[rVV10] monoclinic ordered HfS1.5Se0.5 in Cm, monoclinic, atomically thin sheet, number of layers: 2: cleaving energy = 0.39 J m⁻²
[PBE+D3(BJ)] monoclinic In4Ga2Se5S in Cm, monoclinic, atomically thin sheet, number of layers: 2: cleaving energy = 0.32 J m⁻²
[PET-MAD-S 1.6+D3(BJ) (machine-learned potential)] monoclinic ordered InTe0.5Se0.5 in Cm, monoclinic, atomically thin sheet, number of layers: 2: cleaving energy = 0.29 J m⁻²
[PBE+D3(BJ)] rhombohedral BiSbTe3 in R3m, rhombohedral, atomically thin sheet, number of layers: 2: cleaving energy = 0.47 J m⁻²
[rev-vdW-DF2] orthorhombic MoReS4 in Pmmn, orthorhombic, atomically thin sheet, number of layers: 2: cleaving energy = 0.54 J m⁻²
[r²SCAN+D3(BJ)] beta-H2CdO2, atomically thin sheet, number of layers: 2: cleaving energy = 0.61 J m⁻²
[DFT (LDA)] InTe in P63/mmc, sheet, 1 layer: cleaving energy = 0.17 J m⁻²
[PBE+D3(BJ)] monoclinic InGa5Te5Se in Cm, monoclinic, atomically thin sheet, layer count 1: cleaving energy = 0.32 J m⁻²